r2SCAN+rVV10 predicts that the band of the bend of OH bonded to Si (the lower in wavenumber of 2 such; 3 modes per cell) on α-quartz SiO2(0001) surface with 9.7 geminal silanols/nm² (cell covering 1.4 square nanometres) (remark: not checked against measurements) has an infrared intensity per cell for polarization perpendicular to the surface of 190 km/mol.